First-principles data

* Pd8Al2Sb (space group C2/m): r2SCAN net magnetic moment 0.0 μB/atom
* Rb3V5O14 (space group P31m): r2SCAN shear modulus 22 GPa, Young's modulus 56 GPa
* CaSm2FeS5 (space group I4/mcm), (112) surface: RPBE adsorption energy of CO by RPBE -0.46 eV
* alpha-KGW: r2SCAN shear modulus 45 GPa, Young's modulus 116 GPa
* CeMnGe (space group P4/nmm): r2SCAN net magnetic moment 0.0 μB/atom
* DyCrO3 (space group Pnma): r2SCAN+rVV10 bulk modulus 218 GPa
* chalcopyrite AgAlS2 (space group I-42d): an optimally tuned hybrid (PBE-based, with a spin-orbit correction) theoretical excess of the least direct gap over the band gap, by the optimally tuned hybrid 0.00 eV
* YPd2Al (space group Fm-3m): r2SCAN volume 18 Å³/atom